Simulation summary

Y₂RuGe₂ (C2/m) was studied in LDA, where its density equals 7.20 g/cm³ and its states at Fermi level equals 0.64 per eV per atom. Mg₂Pt₄Al₃ (Cmce) (treated as non-magnetic) was studied in r2SCAN, where its density equals 10.28 g/cm³, its cohesive energy equals 5.06 eV/atom and its states at Fermi level equals 0.317 per eV per atom.